r2SCAN with HSE06 band edges gives crystalline Ta3Mo/ZrO2, interfacial oxygen 2 nm⁻² (remark: a learned potential made the glass; doubtful) a p-type Schottky barrier height of 4.129 eV.
r2SCAN with HSE06 band edges predicts that largely disordered Hf3Ru/Al2O3, interfacial oxygen 7 nm⁻² (remark: a learned potential made the glass; doubtful) has a p-type Schottky barrier height of 4.82 eV.
r2SCAN with HSE06 band edges gives MoPd/HfO2 (remark: a learned potential made the glass; doubtful) a p-type Schottky barrier height of 3.553 eV.
r2SCAN with HSE06 band edges predicts that crystalline HfV/ZrO2, interfacial oxygen 4.5 nm⁻² (remark: a learned potential made the glass; doubtful) has a p-type Schottky barrier height of 4.28 eV.
r2SCAN with HSE06 band edges predicts that crystalline Ta3Ru/HfSiO4, interfacial oxygen 7 nm⁻² (remark: a learned potential made the glass; doubtful) has a p-type Schottky barrier height of 4.074 eV.
r2SCAN with hybrid band edges gives a film of Si0.8Zn0.2O1.8 on 4H-SiC (remark: a learned potential made the glass) a valence band offset of 4H-SiC with respect to Si0.8Zn0.2O1.8 of 3.019 eV.
r2SCAN with HSE06 band edges gives crystalline Nb3V/ZrO2, interfacial oxygen 7 nm⁻² (remark: a learned potential made the glass; doubtful) a p-type Schottky barrier height of 3.895 eV.
r2SCAN with HSE06 band edges gives largely disordered BaIr/Al2O3, interfacial oxygen 2 nm⁻² (remark: a learned potential made the glass; doubtful) a p-type Schottky barrier height of 5.004 eV.
r2SCAN with hybrid band edges gives a film of CaTiO3 on GaN (remark: a learned potential made the glass) a valence band offset of GaN with respect to CaTiO3 of 1.205 eV.
r2SCAN with HSE06 band edges gives MnV on amorphous HfO2 (remark: a learned potential made the glass; doubtful) a p-type Schottky barrier height of 4.03 eV.
r2SCAN with HSE06 band edges gives largely disordered Al3Mg/ZrO2, interfacial oxygen 7 nm⁻² (remark: a learned potential made the glass; doubtful) a p-type Schottky barrier height of 4.499 eV.
r2SCAN with HSE06 band edges gives crystalline Ta3HfC4/ZrO2, interfacial oxygen 2 nm⁻² (remark: a learned potential made the glass; doubtful) a p-type Schottky barrier height of 3.442 eV.
r2SCAN with HSE06 band edges gives crystalline Rh3Al/ZrO2 (remark: a learned potential made the glass; doubtful) a p-type Schottky barrier height of 3.371 eV.
r2SCAN with HSE06 band edges gives crystalline TaWC2 on amorphous ZrO2 with 4.5 O/nm² between them (remark: a learned potential made the glass; doubtful) a p-type Schottky barrier height of 2.694 eV.
r2SCAN with HSE06 band edges gives Ca3Ni on amorphous ZrO2 (remark: a learned potential made the glass; doubtful) a p-type Schottky barrier height of 4.383 eV.
r2SCAN with HSE06 band edges gives largely disordered PtSc/HfO2 (remark: a learned potential made the glass; doubtful) a p-type Schottky barrier height of 4.447 eV.
r2SCAN with HSE06 band edges predicts that largely disordered Sc3Ir/Al2O3, interfacial oxygen 2 nm⁻² (remark: a learned potential made the glass; doubtful) has a p-type Schottky barrier height of 4.891 eV.
r2SCAN with hybrid band edges gives a film of Si0.7Lu0.3O1.85 on 4H-SiC (remark: a learned potential made the glass) a valence band offset of 4H-SiC with respect to Si0.7Lu0.3O1.85 of 3.025 eV.
r2SCAN with hybrid band edges gives a film of Er2Si2O7 on GaN (remark: a learned potential made the glass; 4f levels left out) a valence band offset of GaN with respect to Er2Si2O7 of 1.436 eV.
r2SCAN with HSE06 band edges gives crystalline CuPt on amorphous ZrO2 with 4.5 O/nm² between them (remark: a learned potential made the glass; doubtful) a p-type Schottky barrier height of 2.24 eV.
r2SCAN with HSE06 band edges gives Sr3Mo/SiO2 (remark: a learned potential made the glass; doubtful) a p-type Schottky barrier height of 6.172 eV.
r2SCAN with HSE06 band edges predicts that AlSn/Al2O3 (remark: a learned potential made the glass; doubtful) has a p-type Schottky barrier height of 4.427 eV.
r2SCAN with hybrid band edges predicts that a film of Al0.6Hf0.4O1.03N0.44 on GaN (remark: a learned potential made the glass) has a valence band offset of GaN with respect to Al0.6Hf0.4O1.03N0.44 of 0.151 eV.
r2SCAN with HSE06 band edges predicts that OsRu/Al2O3 (remark: a learned potential made the glass; doubtful) has a p-type Schottky barrier height of 3.741 eV.